Computed values

PBEsol+DMFT gives D03-ordered triiron aluminide (+2.4% biaxial strain parallel to (111)) a long-time d-shell moment in the paramagnet (maximum over sites) of 2.336 μB and a max. instantaneous d moment of 2.626 μB.